At the rev-vdW-DF2 level, CO-precovered Ir(111) (5.6 CO per nm²) with adsorbed IrH(PF3)4 (1.61 nm² of surface per periodic cell) (remark: an adsorbed state may be short-lived) shows a longest Ir-P bond length in the adsorbate of 2.25 Å, a longest F-P bond length in the adsorbate of 1.58 Å and an intramolecular Ir–H bond length of the adsorbed species of 1.63 Å.